CoPSe in Pbca, N replacing Se by r2SCAN with HSE06 band edges (remark: further charges may be stable) → emission width at 300 K (electron capture at charge 0) 0.27 eV